HSE06 gives Au_Si–Li_i in Si-I (charge -1, spin 1/2, about C1 symmetry, nucleus: Au with 4 Si at 2.35 to 2.44 Å and 1 Li at 2.44 Å, part of the defect, 2.44 Å from the atom with the most spin) (remark: transition-metal guests' couplings missed their lab check; the orbital term is left out, and may be large) a ¹⁹⁷Au hyperfine A-tensor eigenvalue closest to zero of 14.8 MHz, a middle-magnitude ¹⁹⁷Au hyperfine A-tensor eigenvalue of -38.3 MHz, a ¹⁹⁷Au principal hyperfine coupling constant of largest magnitude of -41.2 MHz and a ¹⁹⁷Au isotropic hyperfine coupling from core spin polarization of -8.72 MHz. HSE06 predicts that a Si vacancy with N in place of C beside it near the interface of SiO2 on the polar faces of 4H-SiC (3.2 Å inside 4H-SiC from interface 1, SiO2/4H-SiC on the (0001) Si face) (remark: one site in one model; the defect moves or rebonds away from this site; its rebonding leaves an atom further out short of a bond) has a net magnetic moment (spin only) in charge state +2 of 1 μ_B and a peak single-atom spin from Hirshfeld population analysis, on C, in the +2 charge state of 0.45 μ_B.